Calculated properties

| Formula | System | Theory | Remark | Result |
|---|---|---|---|---|
| fluorinated cubic bixbyite In₂O₃(111) with 3.4 bridging F/nm² | recoil ejection of F from the surface, kick 50° from the outward normal at a random open azimuth to the outermost F, which has 2 F-In bonds to the surface, 1.78 nm² cell at 0 K, single trajectory after a 9.617 eV recoil | r²SCAN molecular dynamics | - | elevation of F relative to its starting height at an elapsed time of 8.27 fs 0.52 Å; elevation of F relative to its starting height at an elapsed time of 16.97 fs 1.01 Å; elevation of F relative to its starting height at an elapsed time of 28.74 fs 1.54 Å; elevation of F relative to its starting height at an elapsed time of 41.97 fs 2.02 Å; elevation of F relative to its starting height at an elapsed time of 58.73 fs 2.54 Å |
| fluorinated monoclinic HfO2(001), with 7.6 bridging F per nm², then modified (added HF: 0.9 per nm²) | recoil ejection of F from the surface, single trajectory, topmost F bonded to 1 surface Hf atom and given 8.155 eV of kinetic energy along the outward normal, 1.06 nm² supercell, T = 0 K | r²SCAN molecular dynamics | the fragment may still share charge with the slab where its flight was stopped | elevation of F relative to its starting height at an elapsed time of 58.06 fs 3.54 Å |